Crystal, Space group, System, Theory, Remark, Result
Ga2AgCuSe4, Fmm2, -, DFT-PBEsol, -, configurational energy (I-4 ordering taken as zero) 18.27 meV per atom
V2TiSrO8, P-3, fixed SrGeV2O8 cell, DFT-HSE06, -, theoretical band gap E_g 4.28 eV
GdCoPbSi2, Ama2, -, PET-OMat-S (machine-learned potential), -, enthalpy of formation -0.32 eV per atom
La2Si2O7, C2/m, at 10 GPa, rSCAN, -, theoretical minimum direct band gap 5.355 eV
ordered Sn0.4Ge0.6S0.4Se0.6, R3m, -, DFT-r2SCAN, -, enthalpy of formation -0.25 eV per atom
Sc3LaAs4Te4, Pm, -, M08-SO, doubtful, theoretical band gap E_g 2.17 eV
LiICl2, P63/mmc, -, DFT-PBEsol, -, average electron effective mass 0.51 m0
Nb3V4, R-3m, -, DFT-r2SCAN, -, N(E) within ~0.2 eV of E_F 1.629 states/eV per atom